Simulation summary

Calculations on the (Li_Ga + Mn_Ga) complex in wurtzite GaN (P6_3mc) (charge 0, Cs symmetry, local vibrational mode: the 2nd highest of 7, mostly of atoms other than the defect's Li) with r²SCAN (remark: may lie within the host's longitudinal optical band) yield a harmonic frequency ω of 752 1/cm. Calculations on Si in place of one N atom in the top plane of the TiN(100) surface (Si relaxes off the site) with RPBE on rescaled rev-vdW-DF2 geometries (remark: the same calculation in rev-vdW-DF2 missed its lab check on pure metals; reference state: run without spin, though it may be magnetic) yield a solute segregation energy (zero at the corresponding site 4.3 Å deep, negative where this site is more stable) of -4.00 eV. Calculations on gaseous GaMe(NH2) (name: amido(methyl)gallium) with binary-encounter-Bethe (BEB) theory on Hartree-Fock orbitals with an ωB97M-V threshold (remark: this method missed its lab check) yield a maximum total ionisation cross section by electron impact of 8.80 Å². With TASK, we obtain for a dangling bond on a Ga atom bonded to three N, with H added, near the interface of Si3N4 on the polar orientations of GaN (0.6 Å deep in GaN, interface 1, Ga-face (0001) GaN/Si3N4) (remark: one site in one model; shallow levels aren't counted; a lower structure may be missing; the passivant doesn't stay bonded at the defect; a form with H as a separate proton is probably lower; the defect moves or rebonds away from this site) a preferred charge state in the p-type limit (Fermi level at the GaN VBM) of 0.00 e and a thermodynamically stable charge state at EF = E_CBM in GaN of -2 e. Calculations on an O atom (bonded to 2 In and 1 Ga; 3.45 Å from the defect) at an O vacancy with one H 2.8 Å away (charge -1; as H on metal; the missing O was bonded to 3 In; the metals nearest to the vacant site are In at 1.9 Å, In at 2.0 Å, In at 2.5 Å, In at 3.1 Å and In at 3.2 Å) in amorphous In-Ga-Zn oxide (In:Ga:Zn = 4:2:3) with r²SCAN (remark: not checked against measurements; a learned potential made the glass; metals trap two of the electrons, and in HSE06 such forms are almost never as stable as charge +1; without the cell's charged background, about 0.2 eV higher per unit of positive charge; with the core hole its sign may differ) yield an initial-state O 1s binding energy relative to the average for oxygen in the defect-free film of 0.17 eV and a defect-induced initial-state shift in the O 1s binding energy of the same atom of 0.02 eV. With r²SCAN, we obtain for a free-standing 0.8 nm thick (10-10) film of Pd2Al3 (P-3m1) (7 atomic layers, both faces Al-terminated, 300 K, current along [1-210], by projection on atomic spheres) a fraction of the ballistic conductance carried by layer 1 from the top (Al) of 4.6 %, a G_layer/G_total (ballistic, layer 2 from the top, Al/Pd) of 21.0 %, a G_layer/G_total (ballistic, layer 3 from the top, Al/Pd) of 23.0 % and a fraction of the ballistic conductance carried by layer 4 from the top (Al) of 2.7 %. With r²SCAN ΔSCF, we obtain for F on O's site next to Ge on La's site in hexagonal La2O3 (P-3m1) (charge +2, on the O site with 6 La at 2.73 Å, atom: F with 5 La at 2.54 to 2.88 Å and 6 O at 2.94 to 3.22 Å, part of the defect) (remark: such values missed their lab check, which had only other elements) a ΔEB(F 1s) relative to F_O (q = +1) of -0.29 eV, a F 1s BE shift due to initial-state effects, relative to the F-on-O defect at q = +1 of -0.33 eV and a F 1s XPS shift due to final-state effects (referenced to fluorine substituting for oxygen in the +1 charge state) of 0.04 eV. Calculations on the band of the C-H stretch of CH3 bonded to two Ru (the lower in wavenumber of 2 such; one mode per cell) at the reacting site after the step AlMe3 → AlMe2* + Me* on bare Ru(0001) (1.0 nm² cell) with r²SCAN+rVV10 (remark: not checked against measurements; the product may have lower forms) yield an IIR per cell (E ⊥ surface) of 0.3 km/mol. Calculations on gallium as a solute on the (111) face of Cu (Fm-3m) (substitutional Ga on an edge Cu site of the {100}-microfaceted (A) step of unreconstructed (557), terrace width 12.4 Å, Ga spacing 7.6 Å along the step) with GGA-PBEsol (remark: converged only to about 0.04 eV) yield a change in work function (Φ − Φ_clean) of 0.05 eV. With LAK ΔSCF on r²SCAN geometries, we obtain for an O atom (neighbours Ga at 1.82 Å (which has 4 O), Ga at 1.96 Å (3 O), In at 2.10 Å (5 O); 2.35 Å from the defect) at an O vacancy (charge 0; the missing O was bonded to 1 In and 2 Ga; nearest metals Ga at 1.5 Å, In at 1.9 Å, Ga at 2.4 Å, In at 3.2 Å and Ga at 3.6 Å) in indium gallium oxide (amorphous, 1 In per 2 Ga) (remark: not checked against measurements; a learned potential made the glass) an O 1s chemical shift in binding energy, referenced to the average of all O sites in the defect-free film of 0.42 eV. With r²SCAN, we obtain for a defect pair of substitutional vanadium and the vacancy in 3C-Ag (most stable configuration on the diffusion path) (remark: a rival form or path lies close; the same calculation in PBEsol missed its lab check) a relaxation volume of -6.2 Å³. Calculations on an O vacancy with added 2 H near the interface of SiO2 on Si(001) (model 3) (in the amorphous SiO2, 0.4 Å away from interface 1) with HSE (remark: one site in one model; not checked against measurements) yield a binding energy (positive if bound) relative to 2 separate atoms of interstitial H 5.4 Å into the amorphous SiO2 (Fermi level at the VBM of Si) of 1.41 eV, a binding energy (positive if bound) relative to 2 separate atoms of interstitial H 5.4 Å into the amorphous SiO2 (Fermi level at mid-gap of Si) of 2.53 eV and a binding energy (positive if bound) relative to 2 separate atoms of interstitial H 5.4 Å into the amorphous SiO2 (Fermi level at the CBM of Si) of 3.64 eV.